Simulation summary

Q: What does r2SCAN-D4/SMD//B3LYP-D4 give for the aqueous cleavage of the Si-O bond of SiF3-OAl(OH)2(H2O) (a cluster model of a silicate of Al) by F⁻ (3 further explicit waters, etchant at 1 mol/L, associative path) (remark: this method missed its lab check; the change with temperature is unreliable; the metal has fewer neighbors than in many solids, so may react far more easily than its film; the metal may hold too few waters; forms with a further bridge, which can be much lower, were left out)?
A: The log10 of the Eyring rate constant per bond (s⁻¹) at 80 °C and 1 M etchant is 8.3.

Task: estimate the ωB97M-V/C-PCM//B3LYP-D4 result for the Si-Ge oxidation reaction of Si(GeH3)(SiH3)(OH)-GeH3 (a molecular model of SiGe) with aqueous peroxyacetic acid (3 further explicit waters, etchant at 1 mol/L, multistep oxidation) (remark: this method missed its lab check; the change with temperature is unreliable; ωB97M-V's barriers for Ge and SiGe are far above those from measured etch rates).
Answer: log10 of the Eyring rate constant per bond (s⁻¹) at 80 °C and 1 M etchant -2.6

Q: What does ωB97M-V/C-PCM//B3LYP-D4 give for the Ge-O bond-breaking reaction in aqueous etching of Ge silicate by the F⁻ ion (cluster model GeF3-OSi(OH)3) (3 further explicit waters, etchant at 1 mol/L, associative path) (remark: this method missed its lab check; the change with temperature is unreliable)?
A: The log10 of the Eyring rate constant per bond (s⁻¹) at 80 °C and 1 M etchant is 7.4.

Task: estimate the r2SCAN-D4/SMD//B3LYP-D4 result for the aqueous oxidation of the Si-H bond of Si(OSiH3)(SiH3)2-H (a cluster model of silicon's native oxide) by peracetic acid with HF (3 further explicit waters, etchant at 1 mol/L, its parts already together, multistep oxidation) (remark: this method missed its lab check; the change with temperature is unreliable).
Answer: log10(k_Eyring/s⁻¹) per bond at 80 °C with 1 mol/L pre-associated etchant 1.0

Task: estimate the r2SCAN-D4/SMD//B3LYP-D4 result for In–As bond cleavage in In(OH)2(H2O)-AsH2 (a cluster model of InAs) by HF in aqueous solution (2 further explicit waters, etchant at 1 mol/L, a path on which the metal first binds the new group) (remark: this method missed its lab check; the change with temperature is unreliable; the metal has fewer neighbors than in many solids, so may react far more easily than its film; the metal may hold too few waters; ωB97M-V's barriers on metals are below measured ones).
Answer: log10 of the Eyring rate constant per bond (s⁻¹) at 80 °C and 1 M etchant -0.7

Q: What does LC-ωPBE-D3(BJ)/SMD//B3LYP-D4 give for the attack of H3PO4(aq) that breaks the Si–N bond of SiF3-NHSiH3 (a cluster representing silicon nitride) (1 further explicit water, etchant at 1 mol/L, associative path) (remark: this method missed its lab check; the change with temperature is unreliable; ωB97M-V's Si-N barriers are far below those from measured etch rates)?
A: The log10 of the Eyring rate constant per bond (s⁻¹) at 80 °C and 1 M etchant is 4.9 and the log10 of the Eyring rate constant per bond (s⁻¹) at 160 °C and 1 M etchant is 6.2.

Q: What does LC-ωPBE-D3(BJ)/SMD//B3LYP-D4 give for the aqueous cleavage of the In-N bond of In(NH2)2(NH3)-NHIn(NH2)2(NH3) (a cluster model of InN) by acid hydrolysis with H3O⁺ (3 further explicit waters, etchant at 1 mol/L, hydrolysis) (remark: this method missed its lab check; the change with temperature is unreliable; the metal has fewer neighbors than in many solids, so may react far more easily than its film; the metal may hold too few waters; ωB97M-V's barriers on metals are below measured ones; forms with a further bridge, which can be much lower, were left out)?
A: The log10 of the Eyring rate constant per bond (s⁻¹) at 80 °C and 1 M etchant is 1.0 and the log10 of the Eyring rate constant per bond (s⁻¹) at 160 °C and 1 M etchant is 3.1.

Q: What does LC-ωPBE-D3(BJ)/SMD//B3LYP-D4 give for the aqueous cleavage of the Si-H bond of Si-H at a corner of a ten-atom cage cut from silicon and capped with H, as on a (111) face (a cluster model of silicon) by water (helped by NH3) (3 further explicit waters, etchant at 1 mol/L, associative path) (remark: this method missed its lab check; the change with temperature is unreliable)?
A: The log10 of the Eyring rate constant per bond (s⁻¹) at 80 °C and 1 M etchant is -5.7.

Task: estimate the ωB97M-V/C-PCM//B3LYP-D4 result for the aqueous reaction in which F⁻ breaks the Ge-Ge bond of the Ge model cluster Ge(GeH3)(OH)2-GeH3 (1 further explicit water, etchant at 1 mol/L, associative path) (remark: this method missed its lab check; the change with temperature is unreliable; with so few waters the barrier may be far off; ωB97M-V's barriers for Ge and SiGe are far above those from measured etch rates).
Answer: log10 of the Eyring rate constant per bond (s⁻¹) at 80 °C and 1 M etchant 1.4

Task: estimate the ωB97M-V/C-PCM//B3LYP-D4 result for the aqueous cleavage of the Zr-O bond of ZrF3-OSi(OH)3 (a cluster model of a silicate of Zr) by HF with H3O⁺ (3 further explicit waters, etchant at 1 mol/L, its parts already together, a path on which the metal first binds the new group) (remark: this method missed its lab check; the change with temperature is unreliable; the metal has fewer neighbors than in many solids, so may react far more easily than its film; the metal may hold too few waters; ωB97M-V's barriers on metals are below measured ones; forms with a further bridge, which can be much lower, were left out).
Answer: log10(k_Eyring/s⁻¹) per bond at 80 °C with 1 mol/L pre-associated etchant 8.7

Q: What does PBE0-D3(BJ)/SMD//B3LYP-D4 give for the aqueous cleavage of the Si-F bond of Si(SiH3)3-F (a cluster model of silicon after a halogen's etch) by water (no further explicit waters, etchant at 1 mol/L, direct path with no adduct) (remark: this method missed its lab check; the change with temperature is unreliable)?
A: The log10 k (Eyring, per bond, k in s⁻¹, 80 °C, pure water) is -7.2 and the log10 k (Eyring, per bond, k in s⁻¹, 160 °C, pure water) is -4.3.

Q: What does PBE0-D3(BJ)/SMD//B3LYP-D4 give for the aqueous cleavage of the Si-N bond of Si(NHSiH3)(NH2)2-NHSiH3 (a cluster model of silicon nitride) by two HF (3 further explicit waters, etchant at 1 mol/L, its parts already together, associative path) (remark: this method missed its lab check; the change with temperature is unreliable; probably overstates the barrier, as another protonated group would leave first; ωB97M-V's Si-N barriers are far below those from measured etch rates)?
A: The log10(k_Eyring/s⁻¹) per bond at 80 °C with 1 mol/L pre-associated etchant is 5.8.

Task: estimate the LC-ωPBE-D3(BJ)/SMD//B3LYP-D4 result for the silicon nitride wet-etch step in which H2O cleaves the Si-N bond of the model cluster Si(OH)3-NHSiH3 in aqueous solution (2 further explicit waters, in pure water, associative path) (remark: this method missed its lab check; the change with temperature is unreliable; ωB97M-V's Si-N barriers are far below those from measured etch rates).
Answer: log10 k (Eyring, per bond, k in s⁻¹, 80 °C, pure water) -1.8 and log10 k (Eyring, per bond, k in s⁻¹, 160 °C, pure water) -0.9

Task: estimate the LC-ωPBE-D3(BJ)/SMD//B3LYP-D4 result for Al–N bond cleavage in Al(NH2)2(NH3)-NHAl(NH2)2(NH3) (a cluster model of AlN) by H3PO4 in aqueous solution (3 further explicit waters, etchant at 1 mol/L, a path on which the metal first binds the new group) (remark: this method missed its lab check; the change with temperature is unreliable; the metal has fewer neighbors than in many solids, so may react far more easily than its film; the metal may hold too few waters; ωB97M-V's barriers on metals are below measured ones; forms with a further bridge, which can be much lower, were left out).
Answer: log10 of the Eyring rate constant per bond (s⁻¹) at 80 °C and 1 M etchant 3.7 and log10 of the Eyring rate constant per bond (s⁻¹) at 160 °C and 1 M etchant 5.6

Q: What does PBE0-D3(BJ)/SMD//B3LYP-D4 give for the aqueous cleavage of the Si-O bond of Si-OH at a corner of the cube Si8O12, whose other corners bear H (a cluster model of SiO2) by acid hydrolysis with H3O⁺ (3 further explicit waters, etchant at 1 mol/L, associative path) (remark: this method missed its lab check; the change with temperature is unreliable; probably too high, as the hydronium must stay beside the bond)?
A: The log10 of the Eyring rate constant per bond (s⁻¹) at 80 °C and 1 M etchant is -2.7 and the log10 of the Eyring rate constant per bond (s⁻¹) at 160 °C and 1 M etchant is -1.6.

Q: What does DLPNO-CCSD(T)/CBS//B3LYP-D4 plus ωB97M-V/SMD solvation give for aqueous F⁻-assisted H2O2 oxidation of the Si-Si bond of SiH(OH)2-SiH3, a cluster model for silicon (3 further explicit waters, etchant at 1 mol/L, its parts already together, multistep oxidation) (remark: this method missed its lab check; the change with temperature is unreliable)?
A: The log10(k_Eyring/s⁻¹) per bond at 80 °C with 1 mol/L pre-associated etchant is 2.7.

Task: estimate the PBE0-D3(BJ)/SMD//B3LYP-D4 result for the Si–Si bond of the Si cluster Si(SiH3)2F–SiH3 oxidized by aqueous CH3C(O)OOH in the presence of HF (3 further explicit waters, etchant at 1 mol/L, its parts already together, multistep oxidation) (remark: this method missed its lab check; the change with temperature is unreliable).
Answer: log10(k_Eyring/s⁻¹) per bond at 80 °C with 1 mol/L pre-associated etchant 0.9

Q: What does r2SCAN-D4/SMD//B3LYP-D4 give for NH4⁺-assisted Ta–O cleavage by aqueous HF2⁻ in the TaO(OH)2-OTaO(OH)2 model of Ta2O5 (3 further explicit waters, etchant at 1 mol/L, its parts already together, a path on which the metal first binds the new group) (remark: this method missed its lab check; the change with temperature is unreliable; rough, as its top isn't a saddle; the metal has fewer neighbors than in many solids, so may react far more easily than its film; the metal may hold too few waters; ωB97M-V's barriers on metals are below measured ones; forms with a further bridge, which can be much lower, were left out)?
A: The log10(k_Eyring/s⁻¹) per bond at 80 °C with 1 mol/L pre-associated etchant is 3.3.

Task: estimate the LC-ωPBE-D3(BJ)/SMD//B3LYP-D4 result for the aqueous cleavage of the Si-O bond of Si(OH)3-OB(OH)2 (a cluster model of borosilicate glass) by HO2⁻ (keeping its O-O bond) (3 further explicit waters, etchant at 1 mol/L, associative path) (remark: this method missed its lab check; the change with temperature is unreliable).
Answer: log10 of the Eyring rate constant per bond (s⁻¹) at 80 °C and 1 M etchant 4.4

Task: estimate the r2SCAN-D4/SMD//B3LYP-D4 result for the H3PO4-assisted Si-Ge hydrolysis step in aqueous etching of SiGe (modeled by the Si(GeH3)3-GeH3 cluster) (3 further explicit waters, etchant at 1 mol/L, direct path with no adduct) (remark: this method missed its lab check; the change with temperature is unreliable; rough, as its top isn't a saddle; ωB97M-V's barriers for Ge and SiGe are far above those from measured etch rates).
Answer: log10 of the Eyring rate constant per bond (s⁻¹) at 80 °C and 1 M etchant -10.1 and log10 of the Eyring rate constant per bond (s⁻¹) at 160 °C and 1 M etchant -7.7

Task: estimate the LC-ωPBE-D3(BJ)/SMD//B3LYP-D4 result for the aluminum silicate model compound SiF3-OAl(OH)2(H2O) undergoing Si–O cleavage by HF2⁻ in aqueous medium (3 further explicit waters, etchant at 1 mol/L, associative path) (remark: this method missed its lab check; the change with temperature is unreliable; another path, with a much lower barrier, may be taken instead; the metal has fewer neighbors than in many solids, so may react far more easily than its film; the metal may hold too few waters; forms with a further bridge, which can be much lower, were left out).
Answer: log10 of the Eyring rate constant per bond (s⁻¹) at 80 °C and 1 M etchant 6.0

Task: estimate the r2SCAN-D4/SMD//B3LYP-D4 result for the aqueous oxidation of the Ge-Ge bond of GeH2(GeH3)-GeH3 (a cluster model of germanium) by Br2 (3 further explicit waters, etchant at 1 mol/L, one-step oxidation) (remark: this method missed its lab check; the change with temperature is unreliable; ωB97M-V's barriers for Ge and SiGe are far above those from measured etch rates).
Answer: log10 of the Eyring rate constant per bond (s⁻¹) at 80 °C and 1 M etchant 2.3

Q: What does PBE0-D3(BJ)/SMD//B3LYP-D4 give for Si–O bond cleavage in water of the SiON model cluster Si(NH2)2(OH)–OSiH3 by HF with added HCl (3 further explicit waters, etchant at 1 mol/L, its parts already together, associative path) (remark: this method missed its lab check; the change with temperature is unreliable; probably overstates the barrier, as another protonated group would leave first; another path, with a much lower barrier, may be taken instead)?
A: The log10(k_Eyring/s⁻¹) per bond at 80 °C with 1 mol/L pre-associated etchant is 7.6.

Task: estimate the DLPNO-CCSD(T)/CBS//B3LYP-D4 plus ωB97M-V/SMD solvation result for the aqueous cleavage of the Si-H bond of SiH(CH3)2-H (a cluster model of hydrogen-rich SiC or SiCO) by F⁻ (3 further explicit waters, etchant at 1 mol/L, associative path) (remark: this method missed its lab check; the change with temperature is unreliable).
Answer: log10 of the Eyring rate constant per bond (s⁻¹) at 80 °C and 1 M etchant -5.1